DFT results

| compound | space group | theory | result |
|---|---|---|---|
| orthorhombic MoFe₂O₆ | Aea2 | r²SCAN+U | cell volume per atom 12.9 Å³/atom |
| orthorhombic Pd₆Ni₂B | Pmmm | PBEsol | calculated band gap 0.00 eV |